* Mg4ZnO5 (C2/m): r2SCAN meta-GGA (remark: doubtful: it includes the strain energy of another functional's geometry) enthalpy of formation -2.74 eV/atom
* TiWS2Se2 (P-6m2): r2SCAN meta-GGA (remark: doubtful: it includes the strain energy of another functional's geometry) enthalpy of formation -0.96 eV/atom
* NiAg₃ (Pnnm): DFT (PBE) enthalpy of formation 0.17 eV/atom
* Fe₃Se₄ (triiron tetraselenide) (C2/m), spins ferromagnetic: DFT-LDA (remark: doubtful: it includes the strain energy of another functional's geometry) enthalpy of formation -0.34 eV/atom; vs experiment: Fe3Se4 (C2/m): formation enthalpy = -212.2 kJ/mol
* Zn₂SeTe (R3m): AM05 enthalpy of formation -0.51 eV/atom
* Zn₂HgSTe₂ (P3m1): r2SCAN meta-GGA enthalpy of formation -0.42 eV/atom
* NbWSi₄ (F222): DFT (PBE) (remark: doubtful: it includes the strain energy of another functional's geometry) enthalpy of formation -0.36 eV/atom
* MgSn₂ZnO₄ (I4mm): PBE+D3 enthalpy of formation -1.38 eV/atom
* Mn₅In₃B (P6₃/mcm): DFT (PBE) enthalpy of formation 0.19 eV/atom
* Ta₃MoO₆ (R3): r2SCAN meta-GGA (remark: doubtful: it includes the strain energy of another functional's geometry) enthalpy of formation -2.19 eV/atom
* Na2KInF6 (Fm-3m): DFT-LDA (remark: doubtful: it includes the strain energy of another functional's geometry) enthalpy of formation -2.82 eV/atom
* TiFeH₂ (Pmma): DFT (PBE) enthalpy of formation -0.25 eV/atom
* SbAlPAs (P3m1): PBE+D3 enthalpy of formation -0.10 eV/atom
* Sr2ZrSnO6 (C2/m): DFT (PBEsol) (remark: doubtful: it includes the strain energy of another functional's geometry) enthalpy of formation -2.87 eV/atom
* cubic SnTiO3 (Pm-3m): DFT (PBE) enthalpy of formation -2.17 eV/atom
* Ti₃SiGe₄ (P4̄3m): DFT (PBE) enthalpy of formation 0.43 eV/atom